Calculated properties

HSE06 gives Sc7Ni2Te2 (space group Imm2) (+3% strain along the [100] axis, no transverse cell relaxation) a density of states within about 0.4 eV of the Fermi energy of 0.606 states/eV per atom, a strain-induced change in total energy of 7.960 meV atom⁻¹ and a σ (uniaxial, tension positive) of 3.794 GPa.

WC predicts that Rh7Sn3 (space group C2/m) (under uniaxial strain of +1.5% in the [010] direction) has a density of states within about 0.2 eV of the Fermi energy of 0.713 states/eV per atom.

r2SCAN predicts that Cu2Ge (space group Pnma) has a ρ of 8.481 g/cm3, a ⟨dNN⟩ of 2.563 Å, an a-axis lattice constant of 5.191 Å, a unit-cell edge length b of 3.727 Å, a c of 8.085 Å and a closest interatomic contact involving copper of 2.560 Å.

optPBE-vdW predicts that 2H-NbS2 (space group P63/mmc) (started as trigonal prismatic (2H)) has a density of states within about 0.2 eV of the Fermi energy of 0.952 states/eV per atom and an energy relative to the P63/mmc phase of -4.23 meV atom⁻¹.